Computed values

RPBE//rev-vdW-DF2 predicts that the reaction Ru(hfac)2(CO)2* → Ru(hfac)(CO)2* + hfac* on Ru(0001) precovered with 0.6 hfac per nm² (1.59 nm² cell, hfac: hexafluoroacetylacetonate) (remark: the clean surface was searched harder than the layer; DFT didn't follow the whole path; the clean surface's value is doubtful; it binds differently on the clean surface) has a ΔΔE_TS (covered − clean, each vs. gas phase) of 0.65 eV.
rev-vdW-DF2 predicts that bond cleavage in HCHO* to yield HCO* and H* on Rh(111) with an acetylacetonate adlayer of 1.9 ligands nm⁻² (1.57 nm² cell, acac: acetylacetonate) (remark: this method missed its lab check on clean surfaces' barriers; the clean surface's cell may differ in width) has a ΔΔE_TS (covered − clean, each vs. gas phase) of 0.01 eV.
RPBE//rev-vdW-DF2 predicts that the reaction HCOOH* → HCOO* + H* on Ir(211) precovered with 1.6 (MeCp) per nm² (1.82 nm² cell) (remark: the clean surface's cell may differ in width) has a ΔΔE_TS (covered − clean, each vs. gas phase) of 0.12 eV.
optB88-vdW//rev-vdW-DF2 gives the reaction MoCp(CO)2(NO)* → Mo(CO)2(NO)* + (Cp)* on Mo(321) precovered with 10.8 NH per nm² (periodic surface cell of 1.67 square nanometres) (remark: the same calculation in rev-vdW-DF2 missed its lab check on clean surfaces' barriers; the barrier may be far too high, as the path may not begin at the reactant's lowest pose; only an estimate, as no saddle converged; it binds differently on the clean surface; the clean surface's value is doubtful) a ΔΔE_TS (covered − clean, each vs. gas phase) of 5.21 eV.